Computed values

Ba2Au3Sn6 (P-62m) / r2SCAN / unscreened free-electron (Drude) plasma energy 3.24 eV / lowest of the three principal unscreened plasma energies 2.90 eV / lowest bulk plasmon energy 11.64 eV / −ε1/ε2 at 633 nm 0.13 / solar-weighted absorptance of an optically thick sample 40 % / visible light transmittance of a 10 nm film 21 %
spinel cadmium indium selenide (Fd-3m) / r2SCAN+rVV10 / shear modulus 18.7 GPa / Young's modulus 51.0 GPa / negative ratio of transverse to axial strain 0.37 / theoretical density 5.92 g/cm3 / K 63.4 GPa / universal elastic anisotropy (AU) 2.6 [experiment: CdIn2Se4 (P-42m): density 5.54 g/cm³ (direct experimental density, not x-ray)]